Calculated properties

According to HSE06 + transition-state theory with a kT/h prefactor, a Si dangling bond (backed by three Si, a model of the Pb1 centre) near the interface of SiO2 layer on Si(001) (model no. 2) (1.1 Å into the Si from interface 2, total charge +1, reaction: Si-H + H in a bond of the channel → bare Si + H2) (remark: one path at one site in one model; an end point may not be fully relaxed; this method missed its lab check) has a log10 k_f (k_f in s⁻¹, ZPE-corrected) at 125 °C of 2.6, a log10 k_f (k_f in s⁻¹, ZPE-corrected) at 400 °C of 7.1, a log10 k_r (s⁻¹, ZPE-corrected, T = 125 °C) of 7.9 and a log10 k_r (s⁻¹, ZPE-corrected, T = 400 °C) of 10.2.